r2SCAN gives ScTaO4 (space group I-4m2, No. 119) a lattice parameter a of 3.933 Å and a lattice parameter c of 10.28 Å.

PBE predicts that RuCo2 (space group P-3m1, No. 164) has a lattice parameter a of 2.589 Å, a lattice parameter c of 6.224 Å, a calculated density of 10.06 g/cm3, a mean nearest-neighbour distance of 2.512 Å and a shortest interatomic distance d_min of 2.474 Å.